Simulation summary

- tetragonal ScZrCuZn (P4mm), at the lattice parameters of ScZrAuZn: r2SCAN meta-GGA product of resistivity and electron mean free path in the ab plane 14.86 10⁻¹⁶ Ω m², bulk resistivity × MFP, c direction 10.89 10⁻¹⁶ Ω m²
- tetragonal Hf4W (I4/m): vdW-DF3-opt1 volume per atom 20.2 Å3/atom
- rhombohedral KLu2FeO6 (R-3): DFT (PBEsol) volume per atom 13.5 Å3/atom
- rhombohedral Mg3ZnSn2O8 (R-3m): r2SCAN meta-GGA calculated band gap E_g 1.92 eV